DFT results

Q: What does r2SCAN+rVV10 give for Ag(111) on IrO2(110) (rutile structure)?
A: The work of separation is 1.81 J/m², the work of adhesion (at most twice the metal's surface energy) is 1.81 J/m², the contact angle is 63 degrees and the spacing is 1.62 Å.

Task: estimate the HSE06 result for the chalcopyrite CuInTe$_2$(103)/tetragonal AgInSe$_2$(103) heterojunction (remark: not checked against measurements).
Answer: valence offset (film less substrate) 0.73 eV and conduction offset (film less substrate) 0.67 eV

Task: estimate the r2SCAN with HSE06 band edges result for ZrSi on top of InAlAs$_2$(001) (remark: this method failed a lab check: a barrier's change between two contacts on one III–V crystal; this method failed a lab check: a barrier's change between two nitrides or other such compounds on Si or Ge).
Answer: electron barrier 0.54 eV and hole barrier 0.82 eV

Task: estimate the r2SCAN+rVV10 with HSE06 band edges result for the monoclinic MoO$_2$(10$\bar{1}$)/cubic ZnS(110) interface (remark: this method failed a lab check: a barrier's change between two metals on one substrate).
Answer: electron barrier 2.92 eV and hole barrier 0.49 eV

Q: What does HSE06 + spin-orbit coupling give for Ge/Si on Si$_{0.75}$Ge$_{0.25}$(001)?
A: The electron barrier from the first layer into the second is -0.548 eV, the hole barrier from the first layer into the second is 0.926 eV, the calculated first layer's gap is 0.583 eV and the calculated second layer's gap is 0.961 eV.
Experiment gives the interface of Si with Ge a conduction band offset of 0.24 eV (in size, 298 K, n-Ge on p-Si heterojunction, capacitance-voltage) and a valence band offset of 0.4 eV (Ge's edge is the higher, inferred from common Al2O3 conduction band reference, not a direct heterojunction, internal photoemission).

Q: What does r2SCAN+rVV10 with HSE06 band edges give for the cubic ZrO$_2$(111)/InSe(0001) (P$\bar{6}$m2) heterojunction?
A: The valence offset (film less substrate) is -2.39 eV and the conduction offset (film less substrate) is 1.50 eV.

Q: What does dielectric-dependent PBE0 give for a-Mg$_{0.7}$Lu$_{0.3}$O$_{0.7}$N$_{0.3}$ deposited on GaN (remark: a learned potential made the glass)?
A: The calculated insulator gap is 3.474 eV.

Q: What does r2SCAN+rVV10 with HSE06 band edges give for the orthorhombic ScAlN$_2$(100) [wurtzite (11-20)]/rhombohedral Ca$_2$AsI(10$\bar{1}$4) heterojunction?
A: The valence offset (film less substrate) is -2.09 eV and the conduction offset (film less substrate) is 0.02 eV.